* monoclinic ordered Al₀.₅Ga₀.₅SbO₄ (Cm, no. 8): LDA calculated bandgap energy 1.85 eV
* trigonal Cs₂LiRhF₆ (P3̄m1, no. 164), +1% uniaxial strain along [11-20]: DD-r2SCANH calculated bandgap energy 7.83 eV
* trigonal ordered In₀.₈₇₅Ga₀.₁₂₅Se₀.₅S₀.₅ (P3m1, no. 156), +3% biaxial strain in the (0001) plane: GW (G₀W₀@r2SCAN) calculated bandgap energy 1.00 eV
* trigonal Ni₂In₃ (P3̄m1, no. 164): HSE06 calculated bandgap energy 0.00 eV